First-principles data

Cs3SO4Cl in No. 215 by MN15-L → average electron effective mass 0.56 mₑ
Mg2Ge4TeS2Se3 in No. 8 by DFT-PBEsol → average electron effective mass 0.21 mₑ
TiSiO4 in No. 216 by DFT (r2SCAN) → average electron effective mass 3.84 mₑ
Hf2SnPtS8 in C2/m by GLLB-SC → average electron effective mass 0.44 mₑ
In7AlP8 in No. 160 by DFT-PBEsol → average electron effective mass 0.07 mₑ
ScCuSe2 in No. 113 by r2SCAN+D3(BJ) → average electron effective mass 0.50 mₑ
AlSc3O6 in No. 146 by HLE16 (remark: doubtful) → average electron effective mass 3.03 mₑ
Cs2TeCl4Br2 in No. 139 by PBEsol+D3 → average electron effective mass 0.45 mₑ
Cd4Zn2SSe5 in P3m1 by PBEsol+D3(BJ) → average electron effective mass 0.08 mₑ
Zn2SnGeAs4 in No. 82 by DFT (r2SCAN) → average electron effective mass 0.03 mₑ
AlGaTe5 in No. 82 by DFT-PBEsol → average electron effective mass 0.20 mₑ
Li2SiS3 in No. 9 by DFT (r2SCAN) → average electron effective mass 0.48 mₑ